When Zn-Sn co-doped wurtzite GaN with 8.33% Zn and 8.33% Sn on the cation sites (σ = 0, monodomain, single SQS configuration, Ga40Zn4Sn4N48) is calculated with r²SCAN+rVV10 (remark: this method missed its lab check), the piezoelectric charge coefficient (d33) is 3.5 pm/V, the piezoelectric charge coefficient (d31) is -1.7 pm/V, the piezoelectric charge coefficient (d15) is -3.8 pm/V and the substrate-clamped piezoelectric response d33,f along c is 2.53 pm/V. We ran hybrid DFT (HSE06) on Tc incorporated on the Si sublattice in quartz (SiO2) in P3221, trigonal (lowest-energy configuration for each charge state) (remark: the spin is unsure; the supercell may bias an open shell's anisotropy; not checked against measurements) and found that its thermodynamic transition level ε(0/-1) relative to the valence band maximum at a hydrostatic volumetric strain of -1.5% is 4.905 eV, its thermodynamic transition level ε(0/-1) relative to the valence band maximum at a hydrostatic volumetric strain of +1.5% is 4.781 eV, its CTL (0/-1) referenced to the valence band edge, -2% in-plane biaxial strain on (001) is 5.016 eV, its CTL (0/-1) referenced to the valence band edge, +2% in-plane biaxial strain on (001) is 4.669 eV, its CTL (0/-1) from the valence band edge at -1% strain, [100] uniaxial loading, most favourable orientation is 4.854 eV and its CTL (0/-1) from the valence band edge at +1% strain, [100] uniaxial loading, most favourable orientation is 4.770 eV. When CH3CCH adsorbed on Al/Ir-terminated IrAl(110) is calculated with rev-vdW-DF2 (remark: this method missed its lab check on binding energies), the harmonic-oscillator adsorption free energy at 10 Pa, 200 °C is -1.34 eV, the harmonic-oscillator adsorption free energy at 10 Pa, 300 °C is -1.07 eV and the harmonic-oscillator adsorption free energy at 10 Pa, 400 °C is -0.80 eV. We ran DFT (r2SCAN) on a Si(001) substrate with a SiO2 interfacial layer (IL) under HfO2 (interface 4, the lower (001) face of Si against SiO2) (remark: one small model of the interface; the same calculation in HSE06 missed its lab check) and found that its valence band discontinuity, Ev(Si) − Ev(amorphous SiO2) is 3.18 eV and its conduction band step going from Si up to amorphous SiO2 is 2.42 eV. When a Zn atom (bonded to 4 O at 1.87 to 2.12 Å) in a-InGaZnO (In:Ga:Zn = 2:1:2) (undefected host, quenched structure no. 2) is calculated with r²SCAN with semicore states (remark: such values missed their lab check; a learned potential made the glass; the sign means little, as η is near 1), the ⁶⁷Zn quadrupolar coupling constant C_Q is 34.2 MHz. We ran HSE06 on r²SCAN geometries on a Ga atom (with a share of the trapped electrons; neighbours O at 1.82, 1.85 and 1.87 Å; nearest metal In at 2.62 Å; 1.87 Å from the defect) at an O vacancy (charge 0; the missing O was bonded to 2 In and 1 Ga; nearest metals Ga at 1.9 Å, In at 1.9 Å, In at 2.4 Å, Zn at 3.3 Å and Zn at 3.4 Å) in amorphous InGaZnO4 of low density (4.75 g/cm³) (remark: such values missed their lab check; a learned potential made the glass; the structure isn't a minimum in HSE06) and found that its NQCC C_Q for Ga-71 is 12.5 MHz and its quadrupolar asymmetry parameter ηQ is 0.64. We ran B2GP-PLYP-D3(BJ)//ωB97X-D3(BJ) on the gas-phase dissociative electron attachment e⁻ + BH(NMe2)2 → BH(NMe2)⁻ + NMe2 (remark: not checked against measurements) and found that its thermochemical reaction threshold ΔE(0 K) is 4.97 eV. When polar orthorhombic (Pca21) HfO2 with Al on 12.5% of the cation sites and compensating vacancies on 3.12% of the O sites ((111) film at -2% biaxial strain, one quasi-random Hf28Al4O62 cell, single domain, axis 1 the long one and 3 along the polarization as counted from fluorite) is calculated with DFT (LDA) (remark: not checked against measurements; a more distorted form of the stress-free polar phase is lower), the stiffness coefficient C44 is 77 GPa, the stiffness coefficient C55 is 47 GPa and the stiffness coefficient C66 is 110 GPa.